* Ca2AgAu2 [Immm], (112) surface: DFT (r2SCAN) (remark: on (112), next to Ag and Ca) barrier to splitting adsorbed H2 in r2SCAN 0.40 eV, barrier to splitting gaseous H2 in r2SCAN 0.335 eV, energy of H2's fragments side by side in r2SCAN -0.40 eV, transition-state energy for splitting H2 in r2SCAN 0.33 eV